compound & symmetry & method & remark & formation energy [eV/atom] & observed \\
\hline
AgSr$_{2}$Br$_{5}$ & C2/c & r²SCAN & - & -2.0 & - \\
BaLu$_{2}$O$_{4}$ & Cmcm & r²SCAN & - & -3.5 & - \\
Mn$_{7}$Pd & Im$\bar{3}$m & HSE & - & 0.0 & - \\
Sn2GeSi & Pmm2 & BLYP & - & 0.1 & - \\
HfZrZnN & C2/m & DFT-LDA & doubtful: it includes the strain energy of another functional's geometry & -1.2 & - \\
Hf$_{4}$N$_{3}$O & Cmmm & GGA-PBEsol & - & -2.0 & - \\
TiMoSiGe & Pmm2 & DFT-LDA & - & -0.4 & - \\
FeAsS$_{4}$ & C2/m & rVV10 & not the ground state & -0.3 & - \\
HfTaTi$_{2}$N$_{4}$ & Pmm2 & OFR2 & - & -1.7 & - \\
PdNiBi & P$\bar{6}$2m & MACE-MPA-0 (machine-learned potential) & - & 0.0 & - \\
ordered MgGe$_{0.5}$Si$_{0.5}$N$_{2}$ & I$\bar{4}$ & DFT-LDA & - & -1.2 & - \\
LiNbO$_{3}$ & P4mm & HSE & - & -2.7 & LiNbO3 (hexagonal, R3c): formation enthalpy = -1365.2 kJ/mol (298 K) \\